Simulation summary

indium oxide (P4̄2₁c)
functional: r2SCAN
average ε_∞: 4.205
mean long-wavelength refractive index: 2.051
measured: In2O3 (Ia-3): electronic permittivity = 4.08 (single crystal), refractive index = 2.05 (298 K, at photon energy near the band gap)

Mo₂CSi (Pmn2₁)
functional: r2SCAN
unit-cell parameter a: 3.007 angstrom
unit cell dimension b: 6.586 angstrom
c-axis length: 5.201 angstrom
density ρ: 7.481 g/cc
mean nearest-neighbor separation: 2.179 angstrom

Sr₂Fe₂OS₂Cl₂ (I4/mmm), -1% [001] uniaxial strain
functional: v2-sregTM
net magnetization: 0.88 μB/atom

SrHfP₂O₈ (P3̄)
functional: HISS+SOC
B_0: 76 GPa